First-principles data

Calculations on sodium yttrium chloride (R-3, rhombohedral) with DFT-HSE06 yield a theoretical Eg^dir of 6.88 eV.
Calculations on Fe2RbF7 (Pmc2_1, orthorhombic) with r2SCAN+U yield a maximum on-site magnetic moment of 4.03 μ_B, a magnetization of 0.00 T and an energy advantage of parallel spin alignment over the best alternative arrangement of -109 meV per magnetic atom.
With DFT-r2SCAN, we obtain for VPa2 (P6/mmm, hexagonal) a modulus of rigidity (G) of 94.2 GPa and a Young's modulus (Y) of 228 GPa.
With DFT-r2SCAN, we obtain for Sr3WO6 (R-3) an atomic volume of 16 Å3/atom.
With DFT-PBE, we obtain for Li7Si3 (C2/m, monoclinic) an atomic volume of 15 Å3/atom.
Calculations on Cs3Fe2W9O30 (Cm) with r2SCAN+U yield a theoretical Eg^dir of 0.44 eV.
Calculations on Hg2AgNaF6 (R3, rhombohedral) with r2SCAN+rVV10 yield a net magnetic moment μ of 0.0 μ_B/atom.
Calculations on MnV3Zr2 (R-3m, rhombohedral) with DFT-PBE yield an atomic volume of 16 Å3/atom.
With DFT-r2SCAN, we obtain for ScPd3O4 (Pm-3n, cubic) a formation enthalpy of -1.3 eV/atom.
Calculations on MgCa3Se4 (I4/mmm, tetragonal) with DFT-HSE06 yield a formation enthalpy of -2.0 eV/atom.
Calculations on CuGdNaI5 (P-1, triclinic) with DFT-r2SCAN yield a maximum on-site magnetic moment of 7.00 μ_B, a magnetization of 0.26 T and an energy advantage of parallel spin alignment over the best alternative arrangement of 0.0 meV per magnetic atom.
With r2SCAN+rVV10, we obtain for CuSr2O2I (R-3m, rhombohedral) an atomic volume of 24 Å3/atom.